{"compound": "monoclinic MgSc2NbN4", "space_group": "P2/m, no. 10", "method": "r2SCAN", "product of resistivity and electron mean free path along the least favourable axis [×10⁻¹⁶ Ω m²]": 23.3}